Calculated properties

orthorhombic Al3NPAs (Imm2) by vdW-DF3-opt2 (remark: doubtful) → hole mass (harmonic mean over directions) 0.313 m_e
BaSrLa2Se6 (Cm) by r2SCAN meta-GGA (remark: without LO-TO splitting) → top optical phonon 208 cm⁻¹
tetragonal KHI2 (I4/mcm), +3% biaxial strain in the (001) plane, other dimensions held by vdW-DF3-opt1 (remark: without LO-TO splitting) → top optical phonon 786 cm⁻¹
tetragonal Ir4Ga3Ge (P4/mmm) by r2SCAN-L → energy of formation -0.28 eV per atom
Ca3Se2Te (P-3m1), at 2 GPa by DD-PBE0 → calculated band gap 2.33 eV
monoclinic Ag2ZnGeS3Te (Cm) by MN15 → calculated band gap 2.74 eV
tetragonal Li2PbGeS4 (I-42m) by DFT (PBEsol) (remark: without LO-TO splitting) → top optical phonon 391 cm⁻¹
tetragonal WPt4 (I4/m) by PET-OMat-S (machine-learned potential) → bulk modulus 262 GPa
cubic ZnO2 (zinc dioxide) (Pa-3), -4.5% biaxial strain in the (001) plane, other dimensions held by DFT (PBEsol) → calculated smallest direct gap 2.418 eV
tetragonal TaAgZn2 (P4mm), on the lattice of TaCuZn2 by HSE06 hybrid DFT → density of states within about 0.2 eV of the Fermi level 0.243 states/eV per atom, mean Fermi velocity 8.950 10⁵ m/s
trigonal CaCu2AgZn2 (P-3m1) by HSE06 hybrid DFT (remark: without LO-TO splitting) → top optical phonon 192 cm⁻¹
tetragonal Cd2SnSiBi4 (I-42m) by SG4 → calculated band gap 0.00 eV
trigonal B6P2AsSb3 (P3m1), -2.4% biaxial strain in the (10-10) plane by PET-MAD-S 1.6 (machine-learned potential) (remark: without LO-TO splitting) → top optical phonon 815 cm⁻¹
rhombohedral SnGe2C (R3m), at 2 GPa by HSE06 hybrid DFT → density of states within about 0.2 eV of the Fermi level 0.019 states/eV per atom
In2TeMoO8 (Cmmm) by PBEsol+DMFT → largest lasting moment of a d shell in the paramagnet 0.522 μB, largest instantaneous moment of a d shell 1.612 μB, mass enhancement of the quasiparticles 1.483
stannite-type Cu2ZnSiTe4 by PET-OMAD-S (machine-learned potential) (remark: without LO-TO splitting) → top optical phonon 342 cm⁻¹
cubic MgHfPd2 (Fm-3m) by r2SCAN meta-GGA → energy of formation -0.71 eV per atom
SrAlSiP3 (P21) by PET-OMAD-S (machine-learned potential) → shear modulus (Hill average) 20.66 GPa, Young's modulus (Hill average) 56.01 GPa, highest zone-centre vibration of the computed cell 488.3 cm⁻¹, Poisson's ratio (Hill average) 0.355, longitudinal speed of sound in a polycrystal 5.706 km/s, transverse speed of sound in a polycrystal 2.703 km/s
hexagonal YNiP (P63/mmc) by PBEsol+DMFT → largest lasting moment of a d shell in the paramagnet 0.034 μB, largest instantaneous moment of a d shell 0.979 μB, mass enhancement of the quasiparticles 1.077
tetragonal ZrNb (P4/nmm) by DFT (PBEsol) → resistivity at 300 K 41.5 μΩ cm [measured: Nb0.5Zr0.5 (alloy, Im-3m): resistivity = 63 μΩ cm (polycrystal, 273 K, alloy wire)]
cubic Co3PtSi8 (Pm-3m) by HSE06 hybrid DFT → volume 13.2 Å³ per atom
HfMnPdRh (F-43m) by r2SCAN meta-GGA → energy of formation -0.69 eV per atom
tetragonal Hf4AlPb (I422) by r2SCAN meta-GGA → calculated band gap 0.00 eV
Al2B3N5 (R3m), at 10 GPa by r2SCAN meta-GGA → lattice constant a 2.756 Å, lattice constant c 33.91 Å, density 3.494 g/cm³, mean distance to the nearest neighbour 1.607 Å, shortest distance from N to its first shell of neighbours 1.509 Å, longest distance from N to its first shell of neighbours 1.855 Å
Ga2Se2Te (I41md), -4.5% biaxial strain in the (110) plane by DFT-LDA → lowest optical phonon at the zone centre (negative if imaginary) 41.27 cm⁻¹
Zr2PdAl2 (P4/mbm) by HSE06 hybrid DFT → calculated band gap 0.00 eV
TaV2N3 (P31m) by vdW-DF2 → volume 12.3 Å³ per atom
triclinic TaNbW2Mo8 (P-1), +1.2% biaxial strain in the (100) plane by MACE-MPA-0 (machine-learned potential) (remark: without LO-TO splitting) → top optical phonon 248 cm⁻¹
cubic NbNiCo4 (F-43m) by r2SCAN+rVV10 → net moment 1.03 μB per atom
Cd2ScBiO6 (R3) by r2SCAN meta-GGA → energy of formation -1.82 eV per atom
rhombohedral ZnAlAsS (R3m) by PET-OMat-S (machine-learned potential) → elastic constant C44 32.41 GPa, Poisson's ratio (Hill average) 0.265, longitudinal speed of sound in a polycrystal 5.461 km/s, transverse speed of sound in a polycrystal 3.088 km/s, elastic Debye temperature 365.1 K
Pb2GeSe2Te (P3m1) by HSE06 hybrid DFT (remark: without LO-TO splitting) → top optical phonon 168 cm⁻¹